Computed values

compound	symmetry	system	functional	result
NbWMoSi6	Fmm2	(001)-plane biaxial strain: +0.8%	PBEsol	maximum distance from Si to its first-shell neighbors 2.673 Å; lattice strain perpendicular to the (001) planes -0.268 %
TiNbSi4	F222	-0.8% strain applied along the [100] axis	PBEsol	maximum distance from Si to its first-shell neighbors 3.238 Å; mean transverse strain ε_trans 0.123 %
TiSi	Cmmm	+1% uniaxial strain along [001]	PBE	maximum distance from Si to its first-shell neighbors 2.844 Å; mean transverse strain ε_trans -0.433 %
SnGe4Si	Imm2	-	PBEsol	maximum distance from Si to its first-shell neighbors 2.565 Å
orthorhombic tridymite (silica)	C2221	-1.5% strain applied along the [010] axis	PBE	maximum distance from Si to its first-shell neighbors 1.626 Å; mean transverse strain ε_trans 0.366 %
Zr2WTiSi4	Pm	-1.6% strain applied along the [100] axis	r2SCAN	maximum distance from Si to its first-shell neighbors 2.820 Å; mean transverse strain ε_trans 0.438 %
GeSi2N4	Pm	-1% biaxial strain in the (100) plane	PBEsol	maximum distance from Si to its first-shell neighbors 1.763 Å; lattice strain perpendicular to the (100) planes 0.797 %
Ti2PdNiSi4	Pm	+3.6% uniaxial strain along [001]	PBEsol	maximum distance from Si to its first-shell neighbors 3.056 Å; mean transverse strain ε_trans -1.178 %
Ti2PtNiSi4	Pm	(010)-plane biaxial strain: +0.5%	PBE	maximum distance from Si to its first-shell neighbors 2.934 Å; lattice strain perpendicular to the (010) planes -0.850 %
GeSi2O6	C222	(010)-plane biaxial strain: +0.8%	PBEsol	maximum distance from Si to its first-shell neighbors 1.632 Å; lattice strain perpendicular to the (010) planes -1.026 %
zinc metasilicate	C2/m	+2% strain applied along the [010] axis	PBE	maximum distance from Si to its first-shell neighbors 2.004 Å; mean transverse strain ε_trans -0.387 %
PtPdGeSi	Pm	-3% strain applied along the [100] axis	PBEsol	maximum distance from Si to its first-shell neighbors 2.874 Å; mean transverse strain ε_trans 1.098 %
ZrTiSi4	Amm2	-	PBEsol	maximum distance from Si to its first-shell neighbors 3.077 Å
HfTi3Si2Ge2	Pm	pressurized to 3 GPa	PBEsol	maximum distance from Si to its first-shell neighbors 2.896 Å; (V − V0)/V0 -1.939 %
SiGe3N4O2	P1	-	PBE	maximum distance from Si to its first-shell neighbors 1.747 Å
GeSiO4	Pc	(001)-plane biaxial strain: -1.5%	LDA	maximum distance from Si to its first-shell neighbors 1.627 Å; lattice strain perpendicular to the (001) planes 0.354 %
Sn2Si3	Cm	(001)-plane biaxial strain: -1%	r2SCAN	maximum distance from Si to its first-shell neighbors 2.619 Å; lattice strain perpendicular to the (001) planes 0.646 %
FeNiSi2	Pmn21	-	PBEsol	maximum distance from Si to its first-shell neighbors 2.576 Å
Si5GeN8	Pm	+1.5% biaxial strain in the (001) plane	PBE	maximum distance from Si to its first-shell neighbors 1.784 Å; lattice strain perpendicular to the (001) planes -1.077 %
Ni2GeSi	Pmn21	(001)-plane biaxial strain: +2%	PBEsol	maximum distance from Si to its first-shell neighbors 2.397 Å; lattice strain perpendicular to the (001) planes -2.091 %
Sn3GeSi2N8	Imm2	(010)-plane biaxial strain: -2.4%	PBEsol	maximum distance from Si to its first-shell neighbors 2.015 Å; lattice strain perpendicular to the (010) planes 1.386 %
PtNiSi2	Pmc21	-0.75% biaxial strain in the (001) plane	PBE	maximum distance from Si to its first-shell neighbors 2.762 Å; lattice strain perpendicular to the (001) planes 0.620 %
orthorhombic silicon disulfide	-	-2.25% strain applied along the [010] axis	PBE+D3(BJ)	maximum distance from Si to its first-shell neighbors 2.140 Å; mean transverse strain ε_trans 0.917 %
TiTaSiGe	Pmmm	(001)-plane biaxial strain: -3%	PBEsol	maximum distance from Si to its first-shell neighbors 2.992 Å; lattice strain perpendicular to the (001) planes 3.237 %
Mo2RuCoSi2	Pmmm	(001)-plane biaxial strain: +1.2%	PBE	maximum distance from Si to its first-shell neighbors 2.990 Å; lattice strain perpendicular to the (001) planes -1.185 %
SiGe	Ama2	-	PBEsol	maximum distance from Si to its first-shell neighbors 2.426 Å
ZrSi2O6	C222	(100)-plane biaxial strain: -4.5%	PBEsol	maximum distance from Si to its first-shell neighbors 1.617 Å; lattice strain perpendicular to the (100) planes 4.339 %
SnSi2O6	C2	-0.75% biaxial strain in the (001) plane	PBEsol	maximum distance from Si to its first-shell neighbors 1.639 Å; lattice strain perpendicular to the (001) planes 0.316 %
GeSi5	Pmma	-0.8% strain applied along the [010] axis	r2SCAN	maximum distance from Si to its first-shell neighbors 2.397 Å; mean transverse strain ε_trans 0.157 %
W2MoSi6	C222	-0.75% biaxial strain in the (001) plane	PBEsol	maximum distance from Si to its first-shell neighbors 2.651 Å; lattice strain perpendicular to the (001) planes 0.491 %
Ge7Si	Pmm2	+3% biaxial strain in the (100) plane	PBEsol	maximum distance from Si to its first-shell neighbors 2.464 Å; lattice strain perpendicular to the (100) planes -1.359 %
Ge2Si3O10	C2	(001)-plane biaxial strain: -0.5%	PBE	maximum distance from Si to its first-shell neighbors 1.640 Å